Simulation summary

## InGaZnO4 (amorphous, quench rate = 270 K/ps), Zn atom (bonded to 4 O at 1.92 to 2.09 Å), defect-free, quenched sample 1
r2SCAN with semicore states results
remark: such values missed their lab check; a learned potential made the glass
quadrupole coupling C_Q of ⁶⁷Zn: -21.7 MHz